First-principles data

formula & case & theory & result \\
\hline
star-C4 adsorbed on Ru(0001) & star-C4: three bare carbon atoms around a fourth & rev-vdW-DF2 & net QTAIM charge on the adsorbate -1.42 e; work function shift on adsorption at 1 adsorbate per 1.02 nm² 0.21 eV; top harmonic vibrational frequency of the adsorbed species 937 cm-1 \\
NH2 adsorbed on N(CH3)2-precovered Mo(110) with 2.7 N(CH3)2 per nm² & cell cross-section 1.12 nm^2 & rev-vdW-DF2 & net QTAIM charge on the adsorbate -0.54 e; Δφ on adsorption -0.19 eV; top harmonic vibrational frequency of the adsorbed species 3394 cm-1 \\